Calculated properties

r2SCAN+rVV10 predicts that C17H12Cl2N2O2Pb (P-1) has a stiffness coefficient c11 of 16.7 GPa, a stiffness coefficient c12 of 10.0 GPa, a stiffness coefficient c13 of 14.0 GPa, a stiffness coefficient c22 of 20.0 GPa, a stiffness coefficient c23 of 6.8 GPa and a stiffness coefficient c33 of 25.3 GPa. r2SCAN meta-GGA gives Fe2GaAl (I4/mmm) (remark: elastically unstable) a stiffness coefficient c11 of 270 GPa, a stiffness coefficient c12 of 0.1 GPa, a stiffness coefficient c13 of 83.9 GPa, a stiffness coefficient c33 of 286 GPa, a stiffness coefficient c44 of 92.5 GPa and a stiffness coefficient c66 of -18.0 GPa. r2SCAN meta-GGA predicts that Ca3Hf2TaN6 (C2/m) has a stiffness coefficient c11 of 381 GPa, a stiffness coefficient c12 of 77.6 GPa, a stiffness coefficient c13 of 108 GPa, a stiffness coefficient c22 of 410 GPa, a stiffness coefficient c23 of 99.8 GPa and a stiffness coefficient c33 of 366 GPa. r2SCAN meta-GGA gives Fe2Pt3Au (P4/mmm) a stiffness coefficient c11 of 305 GPa, a stiffness coefficient c12 of 129 GPa, a stiffness coefficient c13 of 177 GPa, a stiffness coefficient c33 of 263 GPa, a stiffness coefficient c44 of 59.5 GPa and a stiffness coefficient c66 of 37.1 GPa.